orthorhombic Zr₂AlSi (Amm2) / r2SCAN, quasi-harmonic to first order / c-axis CTE at 300 K (r2SCAN) 8.2 ×10⁻⁶ K⁻¹
rhombohedral Bi₆WO₁₂ (R-3) / r2SCAN+rVV10, quasi-harmonic to first order / c-axis CTE at 300 K (r2SCAN) 13.1 ×10⁻⁶ K⁻¹
Cd2SnSiAs4 (I-4) / r2SCAN+rVV10, quasi-harmonic to first order / c-axis CTE at 300 K (r2SCAN) 1.8 ×10⁻⁶ K⁻¹